| formula | method | net QTAIM charge on the adsorbate [e] | ΔΦ upon adsorption (1 adsorbate per 1.11 nm²) [eV] | highest unscaled harmonic adsorbate frequency ω_max [cm-1] |
|---|---|---|---|---|
| CCCHCHCC adsorbed on the (131) surface of C54-phase TiSi2 with mixed Si/Ti termination (lattice parameters a < b < c) | rev-vdW-DF2 | -4.17 | 0.18 | 3043 |